Calculated properties

| Crystal | Space group | Theory | Energy of formation [eV per atom] | expt. |
|---|---|---|---|---|
| La3BiO3Se3 | R-3m | r2SCAN+rVV10 | -2.68 | - |
| Co2BaSb2O8 | R-3 | r2SCAN+U | -1.69 | - |
| L12 TiNi3 | Pm-3m | DFT-r2SCAN | -0.45 | TiNi3 (P63/mmc): formation enthalpy = -140.16 kJ/mol (298 K) |
| TaSnS2 | P6_3/mmc | DFT-r2SCAN | -0.94 | - |
| double perovskite Sr2AlTaO6 | Fm-3m | PBE0 | -3.20 | - |
| cobalt digermanide | Cmce | DFT-r2SCAN | -0.01 | - |
| Os4Tc4CN | P-6m2 | DFT-PBEsol | -0.12 | - |
| RhVO4 | P2/c | SCAN | -1.89 | - |
| Hf3B2O | P3m1 | DFT-r2SCAN | -1.39 | - |
| Y2Rh3Cu | R-3m | MS2 | -0.59 | - |
| Ni10Si2AsO16 | R-3m | r2SCAN+U | -1.60 | - |
| Co9S8 | Fm-3m | DFT-r2SCAN | -0.43 | formation enthalpy = -197 kcal/mol, or -0.5025 eV/atom (298 K) |
| orthorhombic antiperovskite Ca3SiO | Pnma | DFT-HSE06 | -1.50 | - |
| TiNbO4 | P-1 | r2SCAN+U | -3.12 | - |
| Sn2CdO5 | Cmcm | r2SCAN+rVV10 | -1.70 | - |
| Mg2SiB6 | P6/mmm | DFT-r2SCAN | 0.06 | - |
| gallium phosphide | - | DFT-r2SCAN | -0.53 | formation enthalpy = -102 kJ/mol (cubic) |
| gallium oxychloride | Pbca | DFT-HSE06 | -1.67 | - |
| PtCo3H2 | R-3m | DFT-r2SCAN | 0.05 | - |
| Ru3CuO12 | R3c | r2SCAN+U | -0.78 | - |
| TiZrBi2O7 | P1 | r2SCANh | -2.50 | - |
| Mo6B5 | Amm2 | DFT-PBEsol | -0.46 | - |
| Al6Zn8Cu3Ca2 | R-3m | DFT-PBEsol | -0.23 | - |
| ordered Sb2Te1.5Se1.5 | R3m | HSE06+D3 | -0.21 | - |